Ti2HfCN2 in I4mm, (001) in-plane biaxial strain of -1.2% by DFT-PBEsol -> lattice parameter a 3.032 Å, lattice constant c 13.21 Å, density 8.592 g/cm³, average nearest-neighbour interatomic distance 2.101 Å, minimum distance from Hf to its nearest neighbors 2.145 Å, first-shell Hf bond distance (max.) 2.243 Å
NbCr2RuCN in Pm, +1% biaxial strain in the (001) plane by DFT-PBE -> lattice parameter a 6.178 Å, lattice parameter b 3.114 Å, lattice constant c 7.057 Å, density 7.927 g/cm³, average nearest-neighbour interatomic distance 1.961 Å, minimum distance from Cr to its nearest neighbors 1.818 Å
Pd2Ni2GeSi3 in Pm by DFT-PBEsol -> lattice parameter a 5.394 Å, lattice parameter b 3.405 Å, lattice constant c 5.907 Å, density 7.456 g/cm³, average nearest-neighbour interatomic distance 2.345 Å, cell angle beta (conventional cell) 90.42 degrees
Mg3S2Se in P-3m1, (11-20) in-plane biaxial strain of -1% by DFT (LDA) -> lattice parameter a 3.670 Å, lattice constant c 8.955 Å, density 3.407 g/cm³, average nearest-neighbour interatomic distance 2.572 Å, minimum distance from Se to its nearest neighbors 2.635 Å, first-shell Se bond distance (max.) 2.652 Å
Ag3Cu3In2 in Pmm2 by DFT-PBEsol -> lattice parameter a 2.912 Å, lattice parameter b 8.519 Å, lattice constant c 5.332 Å, density 9.337 g/cm³, average nearest-neighbour interatomic distance 2.658 Å, minimum distance from Ag to its nearest neighbors 2.605 Å
SnSSe in R3m, -0.8% axial strain in the [1-100] direction by DFT-PBEsol -> lattice parameter a 7.460 Å, lattice constant c 18.34 Å, density 5.153 g/cm³, average nearest-neighbour interatomic distance 2.618 Å, minimum distance from Sn to its nearest neighbors 2.573 Å, first-shell Sn bond distance (max.) 2.712 Å
Pb3ZnS4 in R-3m, under 4 GPa by DFT-PBEsol -> lattice parameter a 3.922 Å, lattice constant c 39.22 Å, density 7.774 g/cm³, average nearest-neighbour interatomic distance 2.756 Å, minimum distance from Pb to its nearest neighbors 2.862 Å, first-shell Pb bond distance (max.) 2.888 Å
In3AlAs4 in R3m, (0001) in-plane biaxial strain of -0.8% by DFT-PBEsol -> lattice parameter a 4.200 Å, lattice constant c 41.69 Å, density 5.249 g/cm³, average nearest-neighbour interatomic distance 2.556 Å, minimum distance from In to its nearest neighbors 2.601 Å, first-shell In bond distance (max.) 2.644 Å
Si7Ge4Sn3 in Cm, (010) in-plane biaxial strain of +2.4% by DFT-PBE -> lattice parameter a 18.32 Å, lattice parameter b 4.054 Å, lattice constant c 10.28 Å, density 3.964 g/cm³, average nearest-neighbour interatomic distance 2.482 Å, minimum distance from Sn to its nearest neighbors 2.594 Å
sodium disilicate in Ccc2, (001) in-plane biaxial strain of +1% by DFT-r2SCAN -> lattice parameter a 6.463 Å, lattice parameter b 15.72 Å, lattice constant c 4.911 Å, density 2.425 g/cm³, average nearest-neighbour interatomic distance 1.769 Å, minimum distance from O to its nearest neighbors 1.591 Å [observed: unstrained Na2Si2O5 (amorphous): density 2.486 g/cm³]
CrWB2 in Amm2, (100) in-plane biaxial strain of -1.2% by DFT (LDA) -> lattice parameter a 2.998 Å, lattice parameter b 2.993 Å, lattice constant c 8.014 Å, density 11.89 g/cm³, average nearest-neighbour interatomic distance 2.005 Å, minimum distance from B to its nearest neighbors 1.794 Å
MgBi in P-6m2, +1% biaxial strain in the (0001) plane by DFT-PBEsol -> lattice parameter a 3.683 Å, lattice constant c 4.604 Å, density 7.162 g/cm³, average nearest-neighbour interatomic distance 3.134 Å, minimum distance from Bi to its nearest neighbors 3.134 Å, first-shell Bi bond distance (max.) 3.134 Å
SnGe5Si2 in R3m, at 4.5 GPa by DFT-PBE -> lattice parameter a 4.012 Å, lattice constant c 39.37 Å, density 4.883 g/cm³, average nearest-neighbour interatomic distance 2.419 Å, minimum distance from Ge to its nearest neighbors 2.431 Å, first-shell Ge bond distance (max.) 2.617 Å
SnSi in Pmma by DFT-PBEsol -> lattice parameter a 4.248 Å, lattice parameter b 4.161 Å, lattice constant c 12.05 Å, density 4.579 g/cm³, average nearest-neighbour interatomic distance 2.546 Å, minimum distance from Si to its nearest neighbors 2.425 Å
CdZn5S6 in Cm, (100) in-plane biaxial strain of +1.6% by DFT-PBE -> lattice parameter a 20.09 Å, lattice parameter b 3.955 Å, lattice constant c 6.497 Å, density 4.064 g/cm³, average nearest-neighbour interatomic distance 2.380 Å, minimum distance from S to its nearest neighbors 2.338 Å
IrCoNi2Si4 in Pm, (001) in-plane biaxial strain of +2.4% by DFT-PBEsol -> lattice parameter a 5.373 Å, lattice parameter b 3.322 Å, lattice constant c 5.677 Å, density 7.881 g/cm³, average nearest-neighbour interatomic distance 2.306 Å, minimum distance from Co to its nearest neighbors 2.307 Å
Zn5S4Se in R3m, -1% uniaxial strain along [0001] by DFT-PBEsol -> lattice parameter a 3.835 Å, lattice constant c 46.52 Å, density 4.490 g/cm³, average nearest-neighbour interatomic distance 2.323 Å, minimum distance from Se to its nearest neighbors 2.392 Å, first-shell Se bond distance (max.) 2.426 Å
zinc-blende indium antimonide in F-43m by DFT-PBEsol -> lattice parameter a 6.520 Å, density 5.670 g/cm³, average nearest-neighbour interatomic distance 2.823 Å, minimum distance from In to any other atom 2.823 Å [observed: a = 6.48 Å (300 K), density 5.775 g/cm³ (cubic, 300 K)]
Ba5HoNi3Ag3 in Pmc21 by DFT-PBE -> lattice parameter a 4.548 Å, lattice parameter b 13.41 Å, lattice constant c 12.03 Å
CuAu-ordered InGaP2 by DFT-PBEsol -> lattice parameter a 3.986 Å, lattice constant c 5.688 Å, density 4.528 g/cm³, average nearest-neighbour interatomic distance 2.416 Å
GeSi7 in P3m1 by DFT-r2SCAN -> lattice parameter a 3.855 Å, lattice constant c 12.67 Å, density 2.741 g/cm³, average nearest-neighbour interatomic distance 2.361 Å
NaCu3O2 in R-3m, at 2.5 GPa by DFT-PBEsol -> lattice parameter a 5.957 Å, lattice constant c 8.122 Å, density 4.902 g/cm³, average nearest-neighbour interatomic distance 1.865 Å
Ge4Si in Imma by DFT-PBEsol -> lattice parameter a 3.978 Å, lattice parameter b 3.980 Å, lattice constant c 27.99 Å, density 4.774 g/cm³, average nearest-neighbour interatomic distance 2.426 Å, minimum distance from Si to its nearest neighbors 2.381 Å
Heusler Co2MnGa in Fm-3m, at 4 GPa by DFT-PBEsol -> lattice parameter a 5.600 Å, density 9.173 g/cm³, average nearest-neighbour interatomic distance 2.425 Å, minimum distance from Mn to its nearest neighbors 2.425 Å, first-shell Mn bond distance (max.) 2.425 Å, ΔV/V0 -1.744 % [observed: Co2MnGa (L21, Fm-3m) at ambient pressure: a = 5.77 Å (298 K)]
BST50 in Imm2, +1.2% axial strain in the [100] direction by DFT-PBEsol -> lattice parameter a 5.656 Å, lattice parameter b 7.822 Å, lattice constant c 5.604 Å, density 5.582 g/cm³, average nearest-neighbour interatomic distance 2.056 Å, minimum distance from Ti to its nearest neighbors 1.878 Å
WMoIrAg in Pmm2, +0.8% axial strain in the [100] direction by DFT (LDA) -> lattice parameter a 2.760 Å, lattice parameter b 4.437 Å, lattice constant c 4.879 Å, density 16.12 g/cm³, average nearest-neighbour interatomic distance 2.734 Å, minimum distance from Mo to its nearest neighbors 2.731 Å
MgCdTe2 in P3m1 by DFT-PBE -> lattice parameter a 4.643 Å, lattice constant c 7.577 Å, density 4.600 g/cm³, average nearest-neighbour interatomic distance 2.833 Å
Li3CuO3 in P4_2/mnm by DFT-PBE -> lattice parameter a 8.771 Å, lattice constant c 3.611 Å, density 3.165 g/cm³, average nearest-neighbour interatomic distance 1.885 Å [observed: a = 8.71, c = 3.58 Å (Li3AuO3 type, powder, X-ray diffraction), density 3.17 g/cm³ (Li3AuO3 type, powder)]
Cs6Co2O5 in P42/mnm by PBE+U -> lattice parameter a 7.288 Å, lattice constant c 12.87 Å
Pt2Pd2Si3Ge in Pm by DFT-PBE -> lattice parameter a 5.677 Å, lattice parameter b 3.597 Å, lattice constant c 6.110 Å, density 10.11 g/cm³, average nearest-neighbour interatomic distance 2.455 Å, cell angle beta (conventional cell) 90.32 degrees
Li2BiAsF12 in P-1 by DFT-PBE -> lattice parameter a 5.351 Å, lattice parameter b 5.526 Å, lattice constant c 9.271 Å, density 3.830 g/cm³, average nearest-neighbour interatomic distance 1.912 Å, minimum distance from As to its nearest neighbors 1.767 Å
NaMn7O7F in P3m1, +1.6% axial strain in the [0001] direction by DFT-PBE (remark: not the ground state) -> lattice parameter a 3.435 Å, lattice constant c 22.19 Å, density 3.943 g/cm³, average nearest-neighbour interatomic distance 2.080 Å, minimum distance from Mn to its nearest neighbors 2.050 Å, first-shell Mn bond distance (max.) 2.139 Å